Computed values

r²SCAN gives rhombohedral Li8PbSn2 (#166) a number of electrons in occupied 6s states per Pb atom of 1.6, a barycentre of the filled part of the Pb 6s band referenced to the Fermi energy of -8.43 eV, a number of electrons in occupied 6p states per Pb atom of 4.0, a barycentre of the filled part of the Pb 6p band referenced to the Fermi energy of -1.44 eV, a number of electrons in occupied 5s states per Sn atom of 1.5 and a barycentre of the filled part of the Sn 5s band referenced to the Fermi energy of -7.23 eV.
r2SCAN+rVV10 gives triclinic C16H16O2S (#2) a number of electrons in occupied 2p states per C atom of 2.8, a centroid of the occupied C 2p PDOS (E_VBM = 0) of -4.78 eV, a number of electrons in occupied 1s states per H atom of 0.6, a centroid of the occupied H 1s PDOS (E_VBM = 0) of -5.31 eV, a number of electrons in occupied 2p states per O atom of 4.6 and a centroid of the occupied O 2p PDOS (E_VBM = 0) of -4.69 eV.
r²SCAN predicts that orthorhombic LaRhIn4 (#51) has a number of electrons in occupied 5d states per La atom of 2.2, a barycentre of the filled part of the La 5d band referenced to the Fermi energy of -2.61 eV, a number of electrons in occupied 4f states per La atom of 0.2, a barycentre of the filled part of the La 4f band referenced to the Fermi energy of -1.69 eV, a number of electrons in occupied 4d states per Rh atom of 8.4 and a barycentre of the filled part of the Rh 4d band referenced to the Fermi energy of -2.94 eV.
r2SCAN+rVV10 gives BiSeBr (Pnma) a number of electrons in occupied 6s states per Bi atom of 1.9, a centroid of the occupied Bi 6s PDOS (E_VBM = 0) of -9.86 eV, a number of electrons in occupied 6p states per Bi atom of 2.2, a number of electrons in occupied 4p states per Se atom of 4.4, a centroid of the occupied Se 4p PDOS (E_VBM = 0) of -1.84 eV and a number of electrons in occupied 4p states per Br atom of 5.4.
r²SCAN predicts that B2 DyAl has a number of electrons in occupied 5d states per Dy atom of 2.3, a barycentre of the filled part of the Dy 5d band referenced to the Fermi energy of -2.25 eV, a number of electrons in occupied 3p states per Al atom of 2.1 and a barycentre of the filled part of the Al 3p band referenced to the Fermi energy of -2.32 eV.
r2SCAN+rVV10 gives monoclinic Y6IrTe5 (#12) a number of electrons in occupied 4d states per Y atom of 2.1, a barycentre of the filled part of the Y 4d band referenced to the Fermi energy of -2.82 eV, a number of electrons in occupied 5d states per Ir atom of 7.9, a barycentre of the filled part of the Ir 5d band referenced to the Fermi energy of -2.85 eV, a number of electrons in occupied 5s states per Te atom of 1.7 and a barycentre of the filled part of the Te 5s band referenced to the Fermi energy of -12.25 eV.
r²SCAN predicts that tetragonal Ti2Pt2InBi (#122) has a number of electrons in occupied 5p states per In atom of 2.5, a centroid of the occupied In 5p PDOS (E_VBM = 0) of -2.44 eV, a number of electrons in occupied 6s states per Bi atom of 1.7, a centroid of the occupied Bi 6s PDOS (E_VBM = 0) of -11.60 eV, a number of electrons in occupied 6p states per Bi atom of 3.6 and a centroid of the occupied Bi 6p PDOS (E_VBM = 0) of -3.49 eV.
r²SCAN gives tetragonal Y2Ni3CuSn4 (#115) a number of electrons in occupied 5s states per Sn atom of 1.4, a barycentre of the filled part of the Sn 5s band referenced to the Fermi energy of -8.03 eV, a number of electrons in occupied 5p states per Sn atom of 3.1 and a barycentre of the filled part of the Sn 5p band referenced to the Fermi energy of -3.28 eV.
r2SCAN+rVV10 predicts that tetragonal SnGe2As4 (#111) has a number of electrons in occupied 4s states per As atom of 1.7, a centroid of the occupied As 4s PDOS (E_VBM = 0) of -10.44 eV, a number of electrons in occupied 4p states per As atom of 3.4 and a centroid of the occupied As 4p PDOS (E_VBM = 0) of -2.99 eV.
r²SCAN gives tetragonal Nb4Ru5In (#123) a number of electrons in occupied 4d states per Nb atom of 4.0, a barycentre of the filled part of the Nb 4d band referenced to the Fermi energy of -3.52 eV, a number of electrons in occupied 4d states per Ru atom of 7.3, a barycentre of the filled part of the Ru 4d band referenced to the Fermi energy of -3.31 eV, a number of electrons in occupied 5s states per In atom of 1.0 and a barycentre of the filled part of the In 5s band referenced to the Fermi energy of -7.16 eV.
r2SCAN+rVV10 predicts that triclinic C4H8AsOPS2 (#2) has a number of electrons in occupied 2p states per C atom of 3.1, a centroid of the occupied C 2p PDOS (E_VBM = 0) of -5.26 eV, a number of electrons in occupied 1s states per H atom of 0.6, a centroid of the occupied H 1s PDOS (E_VBM = 0) of -5.47 eV, a number of electrons in occupied 4s states per As atom of 1.8 and a centroid of the occupied As 4s PDOS (E_VBM = 0) of -9.46 eV.
r²SCAN predicts that tetragonal Pd6InBi (#123) has a number of electrons in occupied 6s states per Bi atom of 1.7, a barycentre of the filled part of the Bi 6s band referenced to the Fermi energy of -11.20 eV, a number of electrons in occupied 6p states per Bi atom of 2.9 and a barycentre of the filled part of the Bi 6p band referenced to the Fermi energy of -4.59 eV.
r²SCAN predicts that ScPSe (Pnma) has a number of electrons in occupied 3d states per Sc atom of 1.8, a number of electrons in occupied 3p states per P atom of 3.5, a number of electrons in occupied 4p states per Se atom of 4.6 and a barycentre of the filled part of the Se 4p band referenced to the Fermi energy of -3.35 eV.
r²SCAN gives hexagonal Au5Zn4 (#193) a number of electrons in occupied 5d states per Au atom of 9.8, a barycentre of the filled part of the Au 5d band referenced to the Fermi energy of -4.94 eV, a number of electrons in occupied 3d states per Zn atom of 10 and a barycentre of the filled part of the Zn 3d band referenced to the Fermi energy of -7.81 eV.
r²SCAN gives rhombohedral Sc4Rh2PtIn (#166) a number of electrons in occupied 5s states per In atom of 1.3, a barycentre of the filled part of the In 5s band referenced to the Fermi energy of -6.32 eV, a number of electrons in occupied 5p states per In atom of 2.7 and a barycentre of the filled part of the In 5p band referenced to the Fermi energy of -2.60 eV.
r²SCAN predicts that Ti6NiSb2 (P-62m) has a number of electrons in occupied 5p states per Sb atom of 3.8 and a barycentre of the filled part of the Sb 5p band referenced to the Fermi energy of -3.90 eV.
r2SCAN+rVV10 gives Rb3KTl4Cl8 (R-3m) a number of electrons in occupied 4p states per Rb atom of 6.0, a centroid of the occupied Rb 4p PDOS (E_VBM = 0) of -9.04 eV, a number of electrons in occupied 3p states per K atom of 6.0, a centroid of the occupied K 3p PDOS (E_VBM = 0) of -11.90 eV, a number of electrons in occupied 6s states per Tl atom of 1.9 and a centroid of the occupied Tl 6s PDOS (E_VBM = 0) of -2.92 eV.
r²SCAN predicts that AgPdSnS4 (Imma) has a number of electrons in occupied 5p states per Sn atom of 1.9, a number of electrons in occupied 3p states per S atom of 4.6 and a barycentre of the filled part of the S 3p band referenced to the Fermi energy of -3.89 eV.
r²SCAN gives LaY2Cu6 (P6/mmm) a number of electrons in occupied 3d states per Cu atom of 9.7 and a barycentre of the filled part of the Cu 3d band referenced to the Fermi energy of -3.24 eV.
r²SCAN predicts that orthorhombic Ba3Sn9Bi2 (#71) has a number of electrons in occupied 6s states per Bi atom of 1.9, a barycentre of the filled part of the Bi 6s band referenced to the Fermi energy of -10.84 eV, a number of electrons in occupied 6p states per Bi atom of 3.4 and a barycentre of the filled part of the Bi 6p band referenced to the Fermi energy of -2.43 eV.
r²SCAN predicts that hexagonal TiMn2GaC2 (#194) has a number of electrons in occupied 3d states per Ti atom of 2.9, a barycentre of the filled part of the Ti 3d band referenced to the Fermi energy of -3.63 eV, a number of electrons in occupied 3d states per Mn atom of 5.6, a barycentre of the filled part of the Mn 3d band referenced to the Fermi energy of -3.11 eV, a number of electrons in occupied 4s states per Ga atom of 1.2 and a barycentre of the filled part of the Ga 4s band referenced to the Fermi energy of -6.70 eV.
r2SCAN+U predicts that rhombohedral MnAl2Sb2(PO4)6 (#148) has a number of electrons in occupied 3d states per Mn atom of 5.1, a centroid of the occupied Mn 3d PDOS (E_VBM = 0) of -2.03 eV, a number of electrons in occupied 3p states per Al atom of 0.8, a centroid of the occupied Al 3p PDOS (E_VBM = 0) of -5.62 eV, a number of electrons in occupied 5s states per Sb atom of 0.6 and a centroid of the occupied Sb 5s PDOS (E_VBM = 0) of -10.42 eV.
r²SCAN predicts that tetragonal Ba2Pt4Ga3Al (#115) has a number of electrons in occupied 4p states per Ga atom of 2.2, a barycentre of the filled part of the Ga 4p band referenced to the Fermi energy of -3.33 eV, a number of electrons in occupied 3p states per Al atom of 2.0 and a barycentre of the filled part of the Al 3p band referenced to the Fermi energy of -3.56 eV.
r²SCAN gives tetragonal Y2Co5GaB2 (#127) a number of electrons in occupied 4p states per Ga atom of 2.5, a barycentre of the filled part of the Ga 4p band referenced to the Fermi energy of -2.98 eV, a number of electrons in occupied 2p states per B atom of 2.6 and a barycentre of the filled part of the B 2p band referenced to the Fermi energy of -3.73 eV.
r2SCAN+rVV10 predicts that Ca2EuSbBr3 (P4/mmm) has a number of electrons in occupied 5p states per Sb atom of 4.7, a centroid of the occupied Sb 5p PDOS (E_VBM = 0) of -2.29 eV, a number of electrons in occupied 4p states per Br atom of 5.6 and a centroid of the occupied Br 4p PDOS (E_VBM = 0) of -5.12 eV.
r²SCAN gives Pd6Au3Zn (P21/m) a number of electrons in occupied 4d states per Pd atom of 9.4, a barycentre of the filled part of the Pd 4d band referenced to the Fermi energy of -2.27 eV, a number of electrons in occupied 5d states per Au atom of 9.7, a barycentre of the filled part of the Au 5d band referenced to the Fermi energy of -4.04 eV, a number of electrons in occupied 3d states per Zn atom of 10 and a barycentre of the filled part of the Zn 3d band referenced to the Fermi energy of -6.91 eV.
r²SCAN gives rhombohedral Tb(HCO2)3 (#160) a number of electrons in occupied 5d states per Tb atom of 1.2, a centroid of the occupied Tb 5d PDOS (E_VBM = 0) of -3.97 eV, a number of electrons in occupied 1s states per H atom of 0.8, a centroid of the occupied H 1s PDOS (E_VBM = 0) of -5.60 eV, a number of electrons in occupied 2p states per C atom of 2.0 and a centroid of the occupied C 2p PDOS (E_VBM = 0) of -5.86 eV.
r²SCAN predicts that hexagonal HoPtIn (#189) has a number of electrons in occupied 5d states per Ho atom of 2.1, a barycentre of the filled part of the Ho 5d band referenced to the Fermi energy of -2.66 eV, a number of electrons in occupied 5d states per Pt atom of 9.0, a barycentre of the filled part of the Pt 5d band referenced to the Fermi energy of -3.43 eV, a number of electrons in occupied 5s states per In atom of 1.1 and a barycentre of the filled part of the In 5s band referenced to the Fermi energy of -6.02 eV.
r2SCAN+rVV10 predicts that C12H12BrNO5 (P21) has a number of electrons in occupied 2p states per N atom of 1.9, a centroid of the occupied N 2p PDOS (E_VBM = 0) of -7.62 eV, a number of electrons in occupied 4p states per Br atom of 5.0 and a centroid of the occupied Br 4p PDOS (E_VBM = 0) of -2.06 eV.
r²SCAN predicts that tetragonal Y2NiPdC (#123) has a number of electrons in occupied 4d states per Y atom of 2.0, a barycentre of the filled part of the Y 4d band referenced to the Fermi energy of -2.54 eV, a number of electrons in occupied 3d states per Ni atom of 8.7, a barycentre of the filled part of the Ni 3d band referenced to the Fermi energy of -2.51 eV, a number of electrons in occupied 4d states per Pd atom of 9.4 and a barycentre of the filled part of the Pd 4d band referenced to the Fermi energy of -3.08 eV.
r²SCAN predicts that La2AgSn2 (P4/mbm) has a number of electrons in occupied 5s states per Sn atom of 1.4, a barycentre of the filled part of the Sn 5s band referenced to the Fermi energy of -7.27 eV, a number of electrons in occupied 5p states per Sn atom of 2.9 and a barycentre of the filled part of the Sn 5p band referenced to the Fermi energy of -2.02 eV.
r2SCAN+rVV10 predicts that IrAgBi6 (C2/m) has a number of electrons in occupied 5d states per Ir atom of 8.2, a barycentre of the filled part of the Ir 5d band referenced to the Fermi energy of -2.76 eV, a number of electrons in occupied 4d states per Ag atom of 9.7, a barycentre of the filled part of the Ag 4d band referenced to the Fermi energy of -5.43 eV, a number of electrons in occupied 6s states per Bi atom of 1.8 and a barycentre of the filled part of the Bi 6s band referenced to the Fermi energy of -11.07 eV.